First-principles data

Q: What does r²SCAN give for NaSrBiF6 (P3)?
A: The mass per unit volume is 5.84 g/cm3, the energy above the convex hull of competing phases is -19 meV per atom and the crystal binding energy relative to isolated atoms is 4.42 eV per atom.

Task: estimate the r²SCAN result for AlMoF6 (R-3).
Answer: ΔEf -3.22 eV per atom